DFT results

Q: What does r²SCAN+U give for monoclinic Li₂CoTiO₄ (C2)?
A: The maximum on-site magnetic moment is 2.54 Bohr magnetons, the magnetization is 0.00 T and the min(E_non-FM) − EFM is -49 meV per magnetic atom.

Q: What does r²SCAN give for tetragonal EuCr₂Os₄Si₂ (I4/mmm)?
A: The net magnetic moment μ is 0.5 Bohr magnetons per atom.